Computed values

zincblende zinc sulfide, pair made of chlorine on the sulfur site and sodium on the zinc site, minimum-energy configuration at every charge state by DD-r2SCAN (remark: not checked against measurements) => diagonal component of the isotropic elastic dipole tensor, P11 = P22 = P33 (charge state 0, positive for lattice expansion) 7.6 eV
amorphous In-Ga-Zn oxide (In:Ga:Zn = 1:4:1), O atom (of a hydroxyl; neighbours Zn at 1.99 Å (which has 4 O), Ga at 2.04 Å (5 O), Zn at 2.17 Å (4 O); H at 0.983 Å; 0.98 Å from the defect) at an O vacancy holding two H (charge +2; as one H on metal and a hydroxyl; the missing O was bonded to 1 In, 1 Ga and 1 Zn; nearest metals Ga at 2.1 Å, Zn at 2.2 Å, In at 2.7 Å, Ga at 2.8 Å and Zn at 3.1 Å) by HSE06 on r2SCAN geometries (remark: such values missed their lab check; a learned potential made the glass) => ¹⁷O NMR quadrupolar coupling parameter C_Q -5.04 MHz, EFG asymmetry parameter η 0.72
tantalum arsenide (I4₁md), freestanding 0.59-nm-thick (001)-oriented thin film, 4 atomic layers thick, inequivalent surfaces, Ta-terminated top covered by an ordered fluorine overlayer at 8.4 atoms nm⁻² by PBEsol on rescaled r2SCAN geometries (remark: not checked against measurements) => E_ads per F atom (vs. ½ F₂, negative = exothermic, ZPE excluded) -4.98 eV
T-phase (P42/nmc) Hf₀.₅Zr₀.₅O₂ (100) film with 7 layers of metal ions and vacuum on both sides, orientation given in the axes of a 3.6 × 3.6 × 5.2 Å cell, Hf planes alternating with Zr planes, both faces clean by r2SCAN+rVV10 (remark: not checked against measurements; it may have no barrier to the lower form; only metastable) => E_surf (mean of both faces) 1.92 J/m2, E_rel with respect to the lowest minimum located for this film 45 meV per cation
step *Ru(acac)3 → *Ru(CH₃C(O)CHC(CH₂)O)(acac)2 + *H on the (101̄1) facet of ruthenium, acac: acetylacetonate by harmonic transition-state theory on optB88-vdW//rev-vdW-DF2 (remark: the same calculation in rev-vdW-DF2 missed its lab check on barriers; close to its periodic image, so may depend on the cell's size) => lg(k_fwd/s⁻¹) at 200 °C 12.2, lg(k_fwd/s⁻¹) at 300 °C 12.3, lg(k_fwd/s⁻¹) at 400 °C 12.4, log10 of the reverse rate constant in s⁻¹ at 300 °C, per site at unit coverages 6.2
zinc selenide, antimony on the selenium site, 1E20 defects/cc, defect charge -1, free-carrier scattering off by HSE06 (partly with r2SCAN force constants) + T-matrix and Boltzmann transport (remark: the same calculation in r2SCAN missed its lab check on dopants that give free carriers; the defect's scattering is probably a little low; the change in the bonds probably reaches beyond the atoms calculated) => lattice thermal conductivity reduction at 300 K 15 %, additional thermal resistivity at 300 K 9.8 m K/kW
Ge(111) with one H on each top Ge atom, etch step I(g) → I (on its neighbour Ge), with the surface's Ge-Ge parted (the first reaction of I• near the Ge-Ge back bond of (*Ge)GeI3; once the site has reacted with 2 HI), 1.25 nm² supercell by HSE06-D3(BJ)//r2SCAN+rVV10 (remark: this method missed its lab check on barriers; a barrierless path may exist; another bond may react more easily; its electronic state is in doubt; semilocal DFT tends to lower or remove radicals' barriers; without the halogen atom's spin-orbit coupling) => ETS − E_separated reactants -0.48 eV
a-SrTiO₃, reaction Sr-O + H2 → Sr-H + H-O of one molecule with one Sr-O bond, at a representative 2.36 Å Sr–O bond, with the attacked Sr coordinated by 8 O, and the leaving O by 1 Ti and 3 Sr at 102°, 110° and 118° to that bond by PBE0-D3(BJ) on r2SCAN+rVV10 geometries (remark: a learned potential made the glass) => calculated band gap Eg at Γ of the pristine host (no molecule present) 5.50 eV, calculated Eg(Γ) of the cell in the reactant complex 5.49 eV
amorphous Ga-Zn oxide (Ga:Zn = 5:1), O atom (bonded to 3 Ga; 2.72 Å from the defect) at an O vacancy (charge 0; the missing O was bonded to 2 Ga and 1 Zn; nearest metals Zn at 1.6 Å, Ga at 1.7 Å, Ga at 1.7 Å, Ga at 3.2 Å and Ga at 3.7 Å) by r2SCAN (remark: such values missed their lab check; a learned potential made the glass) => ¹⁷O NMR quadrupolar coupling parameter C_Q 6.93 MHz, EFG asymmetry parameter η 0.06
wurtzite ZnO (P63mc), C on O's site, net spin 2 μB at charge 0 and 1 μB at charge -1 by HSE06 (remark: from an extrapolated curve; such barriers missed their lab check, and real ones can be far lower) => classical hole trapping barrier from configuration-coordinate potential energy curves, defect charge -1 before capture 0.78 eV
monoclinic hafnium oxide, pair made of sulfur on the oxygen site and silicon on the hafnium site, charge +1, spin 1/2, on the O site with 4 Hf at a mean 2.20 Å, about C1 symmetry, nucleus: O with 3 Hf at 2.04 to 2.14 Å, 5.04 Å from the atom with the most spin by PBEsol on HSE06 geometries (remark: this charge is never the stable one) => a_iso(¹⁷O) -2.87 MHz, anisotropic part b of the ¹⁷O hyperfine interaction (A∥ = a_iso + 2b) -3.86 MHz, electric quadrupole interaction constant eQV_zz/h of O-17 0.47 MHz, Voronoi spin population of the atom 0.024 electrons
elementary step Al(CH₃)₂* + * → Al(CH₃)* + CH₃* on Rh(100) by optB88-vdW//rev-vdW-DF2 (remark: the same calculation in rev-vdW-DF2 missed its lab check; the saddle is mainly another motion than the bond's breaking) => activation energy from the adsorbed reactant 0.07 eV
α-Al2O3 (R-3c), Ca on Al's site next to interstitial H, charge 0, atom: O with 3 Al at 1.79 to 1.91 Å and 1 Ca at 2.07 Å, 2.1 Å from the defect by PBEsol ΔSCF on r2SCAN geometries (remark: such values missed their lab check) => O 1s core-level shift (CLS) referenced to the ideal bulk crystal -0.70 eV
gaseous Ir(EtCp)(CO), name: carbonyl(ethylcyclopentadienyl)iridium by G0W0@ωB97X-D3(BJ)//ωB97X-D3(BJ) (remark: not checked against measurements; a ground state's spin is unsure) => BE of occupied level 19 (levels counted from the highest, degeneracies grouped) 15.7 eV, BE of occupied level 20 (levels counted from the highest, degeneracies grouped) 15.9 eV, BE of occupied level 21 (levels counted from the highest, degeneracies grouped) 17.2 eV, BE of occupied level 22 (levels counted from the highest, degeneracies grouped) 18.1 eV, BE of occupied level 23 (levels counted from the highest, degeneracies grouped) 18.4 eV, BE of occupied level 24 (levels counted from the highest, degeneracies grouped) 18.5 eV
pristine Ta(110), N atom (in C6H18N3Si; bonded to 2 C and Si, and to Ta of the surface; one of 2 alike) of reacted SiH(NMe2)3 (split into C6H18N3Si (on Ta) and H (on Ta)), adsorption density 0.81 nm⁻² by r2SCAN ΔSCF on r2SCAN+rVV10 geometries (remark: its lab check passed, but had no case like this; other products may be lower) => EB(N 1s) (EF = 0, calibrated to one experimental line) 399.08 eV
rutile GeO2 (P42/mnm), As on Ge's site next to N on O's site, charge +1, spin 1/2, about Cs symmetry, nucleus: As with 5 O at 1.81 to 1.86 Å and 1 N at 1.88 Å, part of the defect, 1.88 Å from the atom with the most spin by HSE06 (remark: the isotropic part lacks core polarization; in a test radical the isotropic part was over 25% off the all-electron value) => ⁷⁵As A-tensor principal value closest to zero -98.0 MHz, intermediate-magnitude principal value of the ⁷⁵As hyperfine tensor -102 MHz, largest-magnitude principal value of the ⁷⁵As hyperfine tensor -113 MHz
GeH₄ on 1 ML H-capped 4H-SiC(0001) (one H atop each top Si), associative (non-dissociative) adsorption at 1.02 nm⁻² by r2SCAN+rVV10 => total Bader charge summed over the adsorbate atoms, net of nuclear charge 0.00 e, shift in the local vacuum level above the surface upon adsorption -0.01 eV
amorphous In-Zn-O with In:Zn = 1:3, O atom (neighbours Zn at 1.94 Å (which has 4 O), Zn at 1.96 Å (4 O), Zn at 2.01 Å (4 O), Zn at 2.01 Å (3 O); 2.4 Å from the defect) at an O vacancy (charge 0; the missing O was bonded to 2 In and 1 Zn; nearest metals Zn at 1.2 Å, In at 1.9 Å, In at 2.1 Å, Zn at 3.2 Å and Zn at 3.4 Å), spectrum broadened by 1 eV, photon energies calibrated using the experimental ZnO peak by r2SCAN with a full core hole (remark: such values missed their lab check; a learned potential made the glass) => O K-edge absorption onset at a cross section of 0.25 Mb 531.99 eV, O K-edge XAS centroid (528–548 eV) 538.87 eV, photon energy of the 1st of 4 absorption maxima at the oxygen K edge 534.5 eV, energy of the 2nd of 4 peaks in the O K-edge XANES 537.6 eV, photon energy at the 3rd of 4 O K-edge absorption maxima 543.5 eV, O K-edge XAS peak position (4th of 4 peaks) 546.5 eV
β-Si₃N₄(0001) surface with 6.0 NH₂/nm² and 6.0 NH/nm², reaction N-SiCl3* + NH2 → N-SiCl2(NH2)* + Cl (ligand's substitution by a radical; following N-H* + SiCl4 → N-SiCl3* + HCl; the grafted Si is bonded to one NH of the surface), 1.50 nm² supercell by HSE06-D3(BJ)//r2SCAN+rVV10 (remark: not checked against measurements; its electronic state is in doubt) => activation energy from the start of the reaction path 0.38 eV, ETS − E(separated reactants) 0.08 eV, reverse activation energy from the adsorbed products 0.80 eV, maximum uphill energy along the full pathway through desorption, from any state to any later one 0.81 eV
wurtzite GaN (P63mc), Al on Ga's site next to Li on Ga's site, charge 0, spin 1, about C1 symmetry, nucleus: Ga with 4 N at 1.93 to 1.95 Å, 1.95 Å from the atom with the most spin, the higher in isotropic coupling's size of 2 such by PBEsol on HSE06 geometries (remark: the isotropic part lacks core polarization) => isotropic hyperfine parameter a(⁶⁹Ga) -35.5 MHz, ⁶⁹Ga anisotropic hyperfine parameter b (A∥ = a + 2b) 0.95 MHz
indium antimonide, selenium on the antimony site by r2SCAN+rVV10 => Bader charge on Se for defect charge state q = +1 -0.85 e
amorphous In-Ga oxide (In:Ga = 1:1), O atom (bonded to 3 In; 3.03 Å from the defect) at an O vacancy with one H 2.6 Å away (charge -1; as H on metal; the missing O was bonded to 2 In and 1 Ga; the metals nearest to the vacant site are Ga at 1.6 Å, In at 1.9 Å, In at 2.0 Å, Ga at 3.6 Å and In at 3.7 Å) by HSE06 on r2SCAN geometries (remark: such values missed their lab check; a learned potential made the glass; metals trap two of the electrons, and in HSE06 such forms are almost never as stable as charge +1) => ¹⁷O NMR quadrupolar coupling parameter C_Q 4.40 MHz
non-crystalline In–Ga–Zn oxide with [In]:[Ga]:[Zn] = 2:1:3, O atom (bonded to 2 In and 2 Zn at 1.92 to 2.41 Å), defect-free, melt-quenched sample 3 by r2SCAN (remark: such values missed their lab check; a learned potential made the glass) => ¹⁷O NMR quadrupolar coupling parameter C_Q -4.12 MHz, EFG asymmetry parameter η 0.47
first transition state in the aqueous cleavage of the Si-O bond of Si(OH)2-O in the ring Si(OH)2O(SiH2O)4 (a cluster model of SiO2) by HF with H3PO4, 3 further explicit waters, etchant at 1 mol/L, its parts already together, associative path; at this point: Si-F forms and H transfer by B3LYP-D4/C-PCM => interatomic distance r(Si-O) for the bond to the departing group 1.644 angstrom, magnitude of the unstable-mode frequency 196 1/cm, length of the partially formed Si-F bond 2.102 angstrom, angle between the incoming and leaving groups at the reaction center 83 °
hydroxylated (010) surface of β-Ga₂O₃ with OH densities of 5.8 nm⁻² (terminal) and 5.8 nm⁻² (bridging), O atom (in CHO2; bonded to C; accepting an H bond from O) of reacted HCOOH (split into CHO2 (on Ga) and H (on O)), adsorption density 0.73 nm⁻² by HSE06 ΔSCF on r2SCAN+rVV10 geometries (remark: not checked against measurements; other products may be lower) => O 1s binding energy minus that of O bonded to C in gaseous HCOOH -1.75 eV
CHC(O)O* → CC(O)O* + H* on Ir(100) by harmonic transition-state theory on rev-vdW-DF2 (remark: this method missed its lab check on barriers) => lg(k_fwd/s⁻¹) at 200 °C 3.5, lg(k_fwd/s⁻¹) at 300 °C 5.2, lg(k_fwd/s⁻¹) at 400 °C 6.5, log10 of the reverse rate constant in s⁻¹ at 300 °C, per site at unit coverages 5.5
α-cristobalite SiO₂(101) slab carrying 4.9 OCH₃ per nm² of surface, C atom (in C6H6N; bonded to 2 C and N) of reacted aniline (split into C7H9N (with CH3 from the slab, with no bond to the surface) and H (on O)), adsorption density 0.61 nm⁻² by PBEsol ΔSCF on r2SCAN+rVV10 geometries (remark: not checked against measurements; other products may be lower) => binding-energy shift ΔEb of the C 1s photoemission peak from that of C bound to N and 2 C in gaseous benzenamine -1.05 eV
the aqueous cleavage of the Si-N bond of SiH(OH)2-NHSiH3 (a cluster model of silicon nitride) by two HF, 3 further explicit waters, etchant at 1 mol/L, its parts already together, associative path by ωB97M-V/C-PCM//B3LYP-D4 (remark: this method missed its lab check) => ΔG(separated reactants → reactant complex) at 25 °C 28.0 kJ mol⁻¹, activation free energy from the separated reactants to the first transition state (Si–F bond formation) at 25 °C 48.3 kJ mol⁻¹, ΔG(INT) vs. separated reactants (adduct, 25 °C) -10.1 kJ mol⁻¹, Gibbs free energy of the product complex relative to the separated reactants at 25 °C -46.6 kJ mol⁻¹
reaction Al(CH3)2Cl* → Al(CH3)Cl* + CH3* on Al-terminated γ-TiAl(110) precovered with 4.4 N(CH3)2 per nm², supercell area of 1.37 nm² by rev-vdW-DF2 => d(Al–C) at the transition state for the bond being cleaved 2.60 angstrom, imaginary frequency of the transition state (magnitude, rigid slab) 63 1/cm, Q_ads^TS (Bader, net) -1.25 e, zero-point vibrational energy correction to the forward reaction barrier 0.04 eV
diffusion of the interstitial B in bulk CsCl-type RhAl by RPBE (remark: not checked against measurements) => Em 0.59 eV
one O2 molecule on free-standing monolayer 1H-MoS2 with one Mo vacancy by r2SCAN+rVV10 (remark: r2SCAN+rVV10 missed its lab check on the few such cases measured; the molecule can also react with the sheet) => adsorption energy at the physisorption minimum (negative for binding) -0.109 eV
an O vacancy with added 2 H near the interface of SiO2 on the polar faces of 4H-SiC, 5.0 Å into the amorphous SiO2 from interface 1, the Si face, (0001), of 4H-SiC against SiO2 by TASK (remark: one site in one model; shallow levels aren't counted) => charge state stable throughout the bandgap of 4H-SiC 0.00 e